DFT results

| formula | symmetry | system | method | energy quantum of the softest of the three localised helium vibrations with the host held fixed [meV] | second-lowest of the three local vibrational mode energies of He (host atoms fixed) [meV] | ħω_max of the three He modes (fixed host) [meV] |
|---|---|---|---|---|---|---|
| orthorhombic zirconium disilicide (ZrSi$_{2}$) | Cmcm | helium trapped by the zirconium vacancy, He next to 10 Si | r2SCAN meta-GGA | 53 | 55 | 56 |